Si4O5N2/Si(001) interface, Si atom (bonded to 3 O at 1.59 to 1.63 Å and 1 N at 1.72 Å; 3.0 Å from the defect's centre; 0.9 Å into the amorphous Si4O5N2 from the interface) at an N vacancy (charge 0; spin moment 1 μB; 3.0 Å into the amorphous Si4O5N2 from the interface) in a stack
functional: PBEsol ΔSCF on HSE06 geometries
remark: atoms' shifts narrowly missed their lab check; one small model of the interface; atoms move off their sites; the frozen core made Si's shifts 12% too large in test molecules
initial-state contribution to the Si 2p core-level shift relative to the same atom without the defect: 0.40 eV
core-hole screening contribution to the Si 2p shift with respect to the same atom in the absence of the defect: -0.05 eV

Si2N2O/Si(001) interface, Si atom (bonded to 1 H at 1.47 Å, 1 O at 1.66 Å and 2 N at 1.70 to 1.71 Å; 2.1 Å from the defect's centre; 3.5 Å into the amorphous Si2N2O from the interface) at an N vacancy (charge 0; spin moment 1 μB; 2.7 Å into the amorphous Si2N2O from the interface) in a stack
functional: PBEsol ΔSCF on HSE06 geometries
remark: atoms' shifts narrowly missed their lab check; one small model of the interface; atoms move off their sites; the frozen core made Si's shifts 12% too large in test molecules; includes this model's interface dipole
Si 2p binding energy shift due to initial-state effects, relative to the line averaged over the silicon interior before the defect is introduced: 0.70 eV
Si 2p final-state shift, referenced to the mean peak position in the interior of the pristine Si: 1.54 eV